1. InGaZnO4 in a low-density amorphous state at 4.75 g/cm³, O atom (bonded to 3 Ga at 1.87 to 1.96 Å), quenched, defect-free, sample ID 7: r2SCAN with semicore states (remark: such values missed their lab check; a learned potential made the glass) ¹⁷O C_Q 5.15 MHz
2. amorphous In-Ga-Zn oxide (In:Ga:Zn = 1:3:6), O atom (bonded to 1 In, 2 Ga and 1 Zn; 2.99 Å from the defect) at an O vacancy holding one H (charge +1; as H on metal; the missing O was bonded to 1 Ga and 2 Zn; nearest metals Ga at 1.8 Å, Zn at 1.9 Å, Zn at 2.3 Å, Zn at 2.6 Å and Ga at 3.3 Å): r²SCAN (remark: such values missed their lab check; a learned potential made the glass) ¹⁷O C_Q 3.76 MHz, electric-field-gradient (EFG) asymmetry η 0.73
3. amorphous indium gallium zinc oxide with an atomic ratio of In:Ga:Zn = 2:3:1, O atom (bonded to 2 Ga and 1 Zn; 2.83 Å from the defect) at interstitial H (charge +1; as a hydroxyl; nearest metals Ga at 2.4 Å, Ga at 2.5 Å, Ga at 2.8 Å, Ga at 2.8 Å and In at 3.2 Å): LAK on r2SCAN geometries (remark: such values missed their lab check; a learned potential made the glass) ¹⁷O C_Q 6.01 MHz
4. amorphous indium gallium zinc oxide with an atomic ratio of In:Ga:Zn = 5:1:6, O atom (bonded to 2 In, 1 Ga and 1 Zn at 1.82 to 2.45 Å), quenched, defect-free, sample ID 4: r²SCAN (remark: such values missed their lab check; a learned potential made the glass) ¹⁷O C_Q 4.04 MHz, electric-field-gradient (EFG) asymmetry η 0.29